Computed values

## isolated neutral Be–B atom pair, lowest-energy spin-unrestricted solution found
scalar-relativistic r²SCAN results
spin-squared expectation value ⟨S²⟩ at 1.2 Å: 3.77
spin-squared expectation value ⟨S²⟩ at 1.3 Å: 3.77
spin-squared expectation value ⟨S²⟩ at 1.4 Å: 3.77
spin-squared expectation value ⟨S²⟩ at 1.5 Å: 3.77

## isolated neutral Ca–Bi atom pair, lowest-energy spin-unrestricted solution found
scalar-relativistic r²SCAN results
spin-squared expectation value ⟨S²⟩ at 2.2 Å: 0.76
spin-squared expectation value ⟨S²⟩ at 2.4 Å: 0.87
spin-squared expectation value ⟨S²⟩ at 2.6 Å: 0.90

## isolated neutral Lu–Ir atom pair, lowest-energy spin-unrestricted solution found
scalar-relativistic r²SCAN results
spin-squared expectation value ⟨S²⟩ at 1 Å: 0.07
spin-squared expectation value ⟨S²⟩ at 1.1 Å: 0.11
spin-squared expectation value ⟨S²⟩ at 1.2 Å: 0.18
spin-squared expectation value ⟨S²⟩ at 1.3 Å: 0.23
spin-squared expectation value ⟨S²⟩ at 1.4 Å: 0.24
spin-squared expectation value ⟨S²⟩ at 1.5 Å: 0.17

## isolated neutral Ni–Hf atom pair, lowest-energy spin-unrestricted solution found
scalar-relativistic r²SCAN results
spin-squared expectation value ⟨S²⟩ at 0.3 Å: 6.01
spin-squared expectation value ⟨S²⟩ at 0.35 Å: 6.01
spin-squared expectation value ⟨S²⟩ at 0.4 Å: 6.19
spin-squared expectation value ⟨S²⟩ at 0.45 Å: 6.05
spin-squared expectation value ⟨S²⟩ at 0.5 Å: 6.02
spin-squared expectation value ⟨S²⟩ at 0.6 Å: 6.00

## isolated neutral W–Pb atom pair, lowest-energy spin-unrestricted solution found
scalar-relativistic r²SCAN results
spin-squared expectation value ⟨S²⟩ at 1 Å: 0.00
spin-squared expectation value ⟨S²⟩ at 1.1 Å: 0.00
spin-squared expectation value ⟨S²⟩ at 1.2 Å: 2.01
spin-squared expectation value ⟨S²⟩ at 1.3 Å: 2.02
spin-squared expectation value ⟨S²⟩ at 1.4 Å: 2.03
spin-squared expectation value ⟨S²⟩ at 1.5 Å: 2.26

## isolated neutral Na–Pb atom pair, lowest-energy spin-unrestricted solution found
scalar-relativistic r²SCAN results
spin-squared expectation value ⟨S²⟩ at 2 Å: 3.76
spin-squared expectation value ⟨S²⟩ at 2.2 Å: 3.76
spin-squared expectation value ⟨S²⟩ at 2.4 Å: 3.76
spin-squared expectation value ⟨S²⟩ at 2.6 Å: 3.76

## isolated neutral He–Pt atom pair, lowest-energy spin-unrestricted solution found
scalar-relativistic r²SCAN results
spin-squared expectation value ⟨S²⟩ at 0.35 Å: 0.00
spin-squared expectation value ⟨S²⟩ at 0.4 Å: 0.00
spin-squared expectation value ⟨S²⟩ at 0.45 Å: 0.00
spin-squared expectation value ⟨S²⟩ at 0.5 Å: 0.00
spin-squared expectation value ⟨S²⟩ at 0.6 Å: 0.00
spin-squared expectation value ⟨S²⟩ at 0.7 Å: 0.00

## isolated neutral Ti–Mn atom pair, lowest-energy spin-unrestricted solution found
scalar-relativistic r²SCAN results
spin-squared expectation value ⟨S²⟩ at 1.1 Å: 0.75
spin-squared expectation value ⟨S²⟩ at 1.2 Å: 0.75
spin-squared expectation value ⟨S²⟩ at 1.3 Å: 0.75
spin-squared expectation value ⟨S²⟩ at 1.4 Å: 0.75
spin-squared expectation value ⟨S²⟩ at 1.5 Å: 0.76
spin-squared expectation value ⟨S²⟩ at 1.6 Å: 1.26